ZnGe(SO4)3 (space group R3c) | HSE06 | calculated band gap: 4.94 eV
Hf1 Se3 (space group #11) | evGW0 | calculated band gap: 1.31 eV; vs measured: optical gap = 1.02 eV (ZrSe3 type, diffuse reflectance spectroscopy)
CsCl-type SmTe | HSE06 (remark: 4f levels left out) | calculated band gap: 0.00 eV; vs measured: SmTe (Fm-3m): band gap = 0.65 eV
Cu5Ag (space group P4/mmm) | r²SCAN | calculated band gap: 0.00 eV
As1 Ga1 Mg2 N4 (space group #31) | DD-r2SCANH with spin-orbit coupling | calculated band gap: 4.28 eV
AgPN2 (space group I-42d) | DD-r2SCANH with spin-orbit coupling | calculated band gap: 3.77 eV
C4 La1 N8 Rb1 Si1 (space group #82) | DD-RSH-CAM with spin-orbit coupling | calculated band gap: 7.55 eV
Na4 Pb1 Se6 Si2 (space group #5) | HSE06 | calculated band gap: 2.72 eV